Simulation summary

A thin (111)-oriented layer of Au (thickness ≈ 12 Å, Ag substituted for the outermost Au) was studied in r2SCAN meta-GGA, where its WF equals 4.5 eV.

The (11-20) surface of rhombohedral Ga5As4Sb (#160) (slab thickness = 6.2 Å) was studied in PET-MAD-S 1.6+D3(BJ) (machine-learned potential), where its surface energy equals 0.8 J m⁻².

A neutral Cd vacancy in rock-salt CdS (Fm-3m) (32-atom cell, Cd-rich) was studied in DFT (PBEsol) (remark: doubtful), where its ΔE_f equals 2.6 eV.

Within HSEsol, a thin (001)-oriented layer of scandium nitride ScN (thickness ≈ 9 Å, In substituted for the outermost Sc) is found to have a VBM depth below vacuum of 4.5 eV.